| compound | symmetry | system | functional | Bethe-Salpeter exciton binding energy Eb of the first O 1s absorption peak [eV] | X-ray linear dichroism (XLD) at the oxygen K edge [Mb] |
|---|---|---|---|---|---|
| SrBiO3 | P21/c | element: O, site: O3 | BSE on r²SCAN | 0.5 | 3.73 |
| Ca2Ni3O8 | C2/m | element: O, site: O2 | BSE on r²SCAN | 1.3 | 6.07 |
| ZnBeO2 | Pna21 | element: O, site: O2 | BSE on r²SCAN | -1.2 | 1.65 |
| orthorhombic BO₆Sc₃ | #62 | element: O | BSE on r²SCAN | 1.1 | 1.52 |
| monoclinic O₇Sc₂Ti₂ | #15 | element: O | BSE on r²SCAN | 0.8 | 1.43 |
| Sr2Hf7O16 | R-3 | element: O, site: O4 | BSE on r²SCAN | 0.4 | 0.43 |
| monoclinic CuNbO₃ | #12 | element: O, site: O2 | BSE on r²SCAN | 1.0 | 5.46 |
| DySnO3Cl | C2/m | element: O, site: O3 | BSE on r²SCAN | 0.4 | 3.57 |
| Ag2Mo2O7 | P-1 | element: O, site: O2 | BSE on r²SCAN | 1.7 | 5.97 |